DFT results

r2SCAN predicts that Sr4IrBi in C2/c has a net magnetization of 0.012 T. r2SCAN gives Fe<sub>2</sub>Rh intermetallic in P-3m1 a net magnetization of 2.12 T and a spin polarization of the density of states at the Fermi level of -19 %. r2SCAN predicts that the gadolinium cobalt carbide GdCoC<sub>2</sub> in Amm2 has a net magnetization of 1.66 T and a spin polarization of the density of states at the Fermi level of 32 %. r2SCAN+U+rVV10 gives the silver manganese gold bromide Ag<sub>2</sub>MnAuBr<sub>6</sub> in R3 a net magnetization of 0.19 T and a spin polarization of the density of states at the Fermi level of 47 %. r2SCAN+rVV10 predicts that FeNbMo2Se8 in Pmm2 has a net magnetization of 0.047 T and a spin polarization of the density of states at the Fermi level of 83 %. r2SCAN gives the hafnium vanadium nitride Hf<sub>3</sub>V<sub>3</sub>N in Fd-3m a net magnetization of 0.010 T and a spin polarization of the density of states at the Fermi level of -28 %. r2SCAN predicts that Sr2Ca6Pd in Fm-3m has a net magnetization of 0.039 T and a spin polarization of the density of states at the Fermi level of -6 %. r2SCAN gives the barium scandium indium oxide Ba<sub>2</sub>ScInO<sub>6</sub> in Fm-3m a net magnetization of 0.16 T and a spin polarization of the density of states at the Fermi level of -100 %. r2SCAN gives the lithium plutonium zirconium sulfide Li<sub>4</sub>Pu<sub>3</sub>ZrS<sub>8</sub> in R-3m a net magnetization of 0.57 T and a spin polarization of the density of states at the Fermi level of 100 %. r2SCAN predicts that the cobalt aluminum silicide Co<sub>2</sub>AlSi in P4/mmm has a net magnetization of 0.33 T and a spin polarization of the density of states at the Fermi level of 53 %. r2SCAN gives Fe<sub>5</sub>Pt<sub>4</sub> intermetallic in I4/mmm a net magnetization of 1.58 T and a spin polarization of the density of states at the Fermi level of -23 %. r2SCAN predicts that the tantalum manganese boride TaMnB in Pmma has a net magnetization of 0.10 T and a spin polarization of the density of states at the Fermi level of -51 %. r2SCAN gives bcc iron a net magnetization of 2.62 T and a spin polarization of the density of states at the Fermi level of -66 %. Measurements on it find a saturation magnetisation of 2.14 T (bcc, 0 K). r2SCAN predicts that Ti<sub>2</sub>IrGa intermetallic in F-43m has a net magnetization of 0.39 T and a spin polarization of the density of states at the Fermi level of 99 %. r2SCAN gives MgRh14Cu in P4/mmm a net magnetization of 0.037 T and a spin polarization of the density of states at the Fermi level of -6 %. r2SCAN predicts that the scandium hafnium iron arsenide Sc<sub>3</sub>Hf<sub>3</sub>FeAs<sub>2</sub> in P-62m has a net magnetization of 0.21 T and a spin polarization of the density of states at the Fermi level of 18 %.